First-principles data

formula & symmetry & case & method & remark & result \\
\hline
monoclinic As$_{2}$Se$_{3}$ & P2$_{1}$/c & C at the Se position, on the 4e site with 2 As neighbours at a mean 2.41 Å & r2SCAN+rVV10 & - & Bader charge of the C atom in charge state +2 -0.83 e \\
amorphous Ga-Zn oxide (Ga:Zn = 1:1) & - & O atom (neighbours Zn at 1.90 Å (which has 4 O), Zn at 1.91 Å (4 O), Zn at 1.93 Å (4 O)), defect-free, quenched sample 6, 1 eV broadening, energy scale calibrated to ZnO's measured peak & LAK with a full core hole on r2SCAN geometries & such values missed their lab check; a learned potential made the glass & O K-edge XAS peak position (5th of 5 peaks) 545.9 eV \\
single palladium adatom at the B-type step edge, with its triangular microfacet, on rhodium (111) & - & - & RPBE & - & adatom energy at the step bottom relative to the terrace -0.584 eV \\
the reaction Ru(Me-amd)2(CO)2* → Ru(CH3NC(CH3)NCH2)(Me-amd)(CO)2* + H* on Al-terminated RuAl(100) precovered with 22.3 Ru per nm² & - & 1.61 nm² cell, Me-amd: N,N'-dimethylacetamidinate & optB88-vdW//rev-vdW-DF2 & the same calculation in rev-vdW-DF2 missed its lab check on clean surfaces' barriers; an adsorbed state may be short-lived; the search may have missed a lower arrangement of the layer & E$_{TS}$ − E$_{IS}$, with the adsorbed reactant as initial state 0.54 eV \\
the reaction Al(CH3)2Cl* → Al(CH3)Cl* + CH3* on Al/Sc-terminated Al3Sc(111) precovered with 8.6 CH3 per nm² & - & 1.16 nm² cell & harmonic transition-state theory on r2SCAN+rVV10//rev-vdW-DF2 & the same calculation in rev-vdW-DF2 missed its lab check on clean surfaces' barriers; may be too fast, as any rise to the separated fragments isn't counted & log10 of the forward rate constant in s⁻¹ at 200 °C -12.3; log10 of the forward rate constant in s⁻¹ at 300 °C -8.2; log10 of the forward rate constant in s⁻¹ at 400 °C -5.3; log10(s$_{r}$) at 300 °C, with s$_{r}$ the reactive sticking coefficient without blocking by the layer -19.9 \\
amorphous In-Ga-Zn oxide (In:Ga:Zn = 2:1:3) & - & O atom (bonded to 1 In and 3 Zn; 2.86 Å from the defect) at an O vacancy (charge +2; the missing O was bonded to 1 In, 1 Ga and 2 Zn; nearest metals Zn at 2.1 Å, Zn at 2.3 Å, In at 2.4 Å, Ga at 2.4 Å and Zn at 3.3 Å) & r²SCAN & not checked against measurements; a learned potential made the glass; without the cell's charged background, about 0.2 eV higher per unit of positive charge; with the core hole its sign may differ & O 1s binding energy shift in the initial-state approximation, relative to the O mean in the pristine film 0.17 eV; initial-state O 1s core-level shift (CLS) from the same atom's binding energy in the pristine structure 0.33 eV \\
a-InGaO (In:Ga = 3:1) & - & O atom (bonded to 4 In at 2.11 to 2.28 Å), defect-free, quenched sample 6 & HSE06 on r2SCAN geometries & such values missed their lab check; a learned potential made the glass & ¹⁷O NMR quadrupolar coupling parameter C_Q -1.36 MHz \\
amorphous multicomponent oxide with In, Ga and Zn cations in a mole ratio of 1:3:6 & - & O atom (bonded to 1 In, 2 Ga and 1 Zn; 3.62 Å from the defect) at interstitial H (charge +1; as a hydroxyl; nearest metals Zn at 2.4 Å, Zn at 2.4 Å, Zn at 2.5 Å, In at 2.8 Å and Ga at 2.8 Å) & LAK on r2SCAN geometries & such values missed their lab check; a learned potential made the glass; includes a lasting rearrangement of the glass & ¹⁷O NMR quadrupolar coupling parameter C_Q 1.68 MHz \\
AlN & - & defect pair of Si at the Al position and an Al vacancy, charge 0, spin 1, about C1 symmetry, nucleus: Al with 4 N at 1.87 to 1.89 Å, 1.89 Å from the atom with the most spin & r2SCAN on HSE06 geometries & the isotropic part lacks core polarization & ²⁷Al isotropic hyperfine coupling constant -12.6 MHz; ²⁷Al dipolar hyperfine coupling b (A$_{∥}$ = a$_{iso}$ + 2b) 0.62 MHz \\
4H-SiC(000-1), with one H on each top C atom, after adsorbing 4.1 HCl per nm² & - & 0.98 nm² cell & r2SCAN+rVV10 & a rebuilt layer, which a real surface needn't reach; on the hexagonally stacked one of this polytype's two terraces; this method missed its lab check on level shifts & ΔE$_{vac}$ vs. the unmodified surface (referenced to the potential deep in the slab) 1.36 eV \\
uncovered (110) face of tungsten & - & N atom (in C2H5N; bonded to 2 C, and to 2 W of the surface) of the adsorbed product of the step NMe2* → MeN=CH2* + H* (earlier: NMe2 is adsorbed alone), coverage 0.88 per nm² & r2SCAN on r2SCAN+rVV10 geometries & the product may have lower forms & Q$_{Bader}$ of N (ground state) -1.26 e; QTAIM charge of N in the presence of the core hole, including the hole's charge -1.22 e; screening electrons gained by the adsorbate with the core hole (Bader count, which overstates charge transfer) 0.67 \\
Cl-adsorbed Ru(10-10) (θ = 17.4 Cl/nm², initially adsorbate-free surface) & - & removal of one surface atom as RuCl4(g), 0.92 nm² cell & rev-vdW-DF2//r2SCAN+rVV10 & not checked against measurements; a rebuilt layer, which a real surface needn't reach; an upper bound; its electronic state is in doubt & E$_{rem}$, lowest value among the sites found, any ligands sourced from the surface 0.56 eV \\
fluorinated (111) surface of cubic bixbyite Y$_{2}$O$_{3}$, 3.1 F atoms/nm² & - & reaction Y(OCH3)* + F* + Si(CH3)3(OCH3)(g) → Y(OCH3)2* + SiF(CH3)3(g) at a top Y atom (originally bonded to 3 O and 3 F), 1.94 nm² cell & r2SCAN+rVV10 & not checked against measurements & reaction energy ΔE for taking up the ligand 0.02 eV \\
a-InZnO (In:Zn = 5:1) & - & Zn atom (bonded to 4 O; 3.94 Å from the defect) at an O vacancy holding two H (charge +2; as one H on metal and a hydroxyl; the missing O was bonded to 2 In and 1 Zn; nearest metals Zn at 1.9 Å, In at 2.3 Å, In at 2.5 Å, Zn at 2.7 Å and In at 3.4 Å) & r²SCAN & not checked against measurements; a learned potential made the glass; without the cell's charged background, about 0.2 eV higher per unit of positive charge; with the core hole its sign may differ & Zn 1s binding energy shift in the initial-state approximation, relative to the Zn mean in the pristine film 0.21 eV; initial-state Zn 1s core-level shift (CLS) from the same atom's binding energy in the pristine structure 0.01 eV \\
gas-phase dissociative ionization e⁻ + TaCl4(SMe) → TaCl3(SMe) + Cl⁺ + 2 e⁻ & - & - & CCSD(T)//ωB97X-D3(BJ) & not checked against measurements & minimum energy thermochemically required for the reaction at 0 K 16.53 eV \\
hexagonal VSi$_{2}$ & P6$_{2}$22 & P on Si's site near Si on V's site & RPBE + defect scattering theory & not checked against measurements; only the initial slope, as a whole at.% may add far less & Δρ$_{0}$,avg/c in the dilute limit 63.1 μΩ cm per at.% \\
amorphous In-Ga-Zn oxide (In:Ga:Zn = 2:3:1) & - & O atom (of a hydroxyl; neighbours Ga at 1.91 Å (which has 4 O), In at 2.25 Å (5 O), Zn at 2.45 Å (5 O); H at 0.982 Å; 0.98 Å from the defect) at interstitial H (charge +1; as a hydroxyl; nearest metals Ga at 2.5 Å, In at 2.7 Å, In at 2.9 Å, Zn at 3.1 Å and Ga at 3.1 Å) & HSE06 on r2SCAN geometries & such values missed their lab check; a learned potential made the glass & ¹⁷O NMR quadrupolar coupling parameter C_Q -5.40 MHz; asymmetry η$_{Q}$ of the quadrupole coupling tensor 0.79 \\
Si(100)-(2×1) slab with one OH at the same end of every dimer in a row and one H at the opposite end & - & C atom (in a molecule with no bond to the surface; bonded to 2 H and 2 C; one of 2 alike) of intact adsorbed BuNH2, coverage 0.85 per nm² & PBEsol ΔSCF on r2SCAN+rVV10 geometries & the surface is metastable, as it has a lower form & C 1s BE (vs. E$_{vac}$ of the adsorbate-free surface, one-point calibration to experiment) 289.53 eV \\
MgAl$_{2}$O$_{4}$ spinel & - & vanadium at the Mg position & r²SCAN & - & minimum V–O interatomic distance in charge state -1 1.97 Å; off-center displacement of V (charge state -1) 0.29 Å \\
tetragonal rutile SnO$_{2}$ & - & Co at the Sn position, charge 0, spin 1/2, about D2h symmetry, nucleus: O with 1 Co at 1.92 Å and 2 Sn at 2.11 Å, 1.92 Å from the atom with the most spin, mean of 2 alike & r2SCAN on HSE06 geometries & in a test radical the isotropic part was over 25% off the all-electron value & Fermi contact hyperfine coupling a$_{iso}$ of ¹⁷O -5.19 MHz; anisotropic part b of the ¹⁷O hyperfine interaction (A∥ = a$_{iso}$ + 2b) -12.9 MHz \\
monoclinic ZrO$_{2}$ & P2$_{1}$/c & Cl at the O position, on the O site with 3 Zr neighbours at a mean 2.09 Å, net spin 0 μB at charge +3 and 1 μB at charge +2, in a metastable form at charge +2 & DD-r2SCAN & it has rearranged away from the named sites; the same atoms are lower as another defect; one charge is never the lowest (negative U); such values missed their lab check & vertical emission energy for radiative electron capture at charge state +3 1.44 eV \\
monoclinic Ga$_{2}$O$_{3}$ & - & defect pair of Be at the Ga position and In at the Ga position, charge +1, spin 1, on the Ga site with 4 O at a mean 1.84 Å and the Ga site with 6 O at a mean 2.00 Å, about C1 symmetry, nucleus: Ga with 4 O at 1.82 to 1.93 Å, 3.2 Å from the atom with the most spin & HSE & the sign means little, as η is near 1 & ⁶⁹Ga quadrupole coupling constant 30.1 MHz; asymmetry of the EFG tensor 0.92 \\
the second transition state in the aqueous cleavage of the Si-N bond of SiF3-NHSi(NH2)3 (a cluster model of silicon nitride) by HF2⁻ & - & 3 further explicit waters, etchant at 1 mol/L, associative path; at this point: Si-F forms & ωB97M-V/SMD//B3LYP-D4 & - & Si-N WBO (bond to leaving group) 0.70; intrinsic atomic orbital partial charge on the central silicon atom 1.97 e; IAO charge on the leaving N -1.19 e; Si-F Wiberg bond order (forming bond) 0.12 \\
bixbyite Dy$_{2}$O$_{3}$ & - & interstitial Cr & HSE & a lower state may be missing; this method missed its lab check on levels & full width at half maximum of the emission band at room temperature for hole capture at charge +2 0.80 eV \\